* amorphous InGaZnO4 generated with a cooling rate of 270 K/ps, Zn atom (bonded to 4 O; 3.19 Å from the defect) at interstitial H (charge -1; as a hydroxyl; nearest metals Zn at 2.2 Å, Zn at 2.3 Å, In at 2.5 Å, In at 2.6 Å and In at 2.7 Å): r²SCAN (remark: not checked against measurements; a learned potential made the glass; metals trap two of the electrons, and in HSE06 such forms are almost never as stable as charge +1; includes a lasting rearrangement of the glass; without the cell's charged background, about 0.2 eV higher per unit of positive charge; with the core hole its sign may differ) initial-state Zn 1s core-level binding energy shift relative to the Zn average in the defect-free film 0.12 eV, initial-state ΔBE(Zn 1s) vs. the same atom without the defect 0.11 eV